{"formula": "K5H3F2", "sg": "No. 12", "xc": "rev-vdW-DF2", "electron effective mass [electron masses]": 0.94}
{"formula": "KNa2BiO4", "sg": "I-42m", "xc": "PBEsol", "electron effective mass [electron masses]": 0.51}
{"formula": "CsRbK2O4", "sg": "No. 5", "xc": "r2SCAN", "electron effective mass [electron masses]": 1.02}
{"formula": "In2AlGaSe4", "sg": "No. 5", "xc": "AM05", "remark": "doubtful: it relaxed to a cell whose proportions differ from the given one's by over 8%", "electron effective mass [electron masses]": 0.46}
{"formula": "Ba2SrPbPt2O6", "sg": "Cm", "xc": "PBEsol", "remark": "doubtful", "electron effective mass [electron masses]": 0.40}
{"formula": "ZnCdSi2P3As", "sg": "No. 1", "xc": "PBEsol", "remark": "doubtful", "electron effective mass [electron masses]": 0.48}
{"formula": "ZnAlPS", "sg": "No. 160", "xc": "SCAN", "electron effective mass [electron masses]": 0.37}
{"formula": "TlAlPAs", "sg": "No. 115", "xc": "r2SCAN+D3(BJ)", "electron effective mass [electron masses]": 0.06}
{"formula": "Ba2CaPbSe4", "sg": "No. 10", "xc": "LDA", "remark": "doubtful", "electron effective mass [electron masses]": 0.42}
{"formula": "BaBiAsO6", "sg": "No. 149", "xc": "BEEF-vdW", "electron effective mass [electron masses]": 0.50}
{"formula": "CdZn4S5", "sg": "R3m", "xc": "PBEsol", "electron effective mass [electron masses]": 0.16}
{"formula": "BaPbMo2O8", "sg": "No. 82", "xc": "TASK", "electron effective mass [electron masses]": 1.63}
{"formula": "K3Ag3BiP", "sg": "R3m", "xc": "r2SCAN+D3(BJ)-ATM+SOC", "electron effective mass [electron masses]": 0.27}
{"formula": "K2Bi2O2SSe", "sg": "P4mm", "xc": "rVV10", "electron effective mass [electron masses]": 0.24}
{"formula": "SrPdO3", "sg": "Cmcm", "xc": "PBEsol", "electron effective mass [electron masses]": 1.23}
{"formula": "Sc2InYN4", "sg": "No. 65", "xc": "TPSS", "electron effective mass [electron masses]": 0.30}